PBEsol run on W diffusion along the coincidence interface of Ru(0001) with Si-terminated 3C-SiC(111), matched at 4:3 surface cells, rotated by 30°, SiC strained by 1.4% and 1.4% (remark: the same calculation in r2SCAN missed its lab check; an idealized interface) finished: migration barrier of the W_Ru–V_Ru complex in the [2-1-10] direction = 2.41 eV, migration barrier of the W_Ru–V_Ru complex in the [01-10] direction = 2.41 eV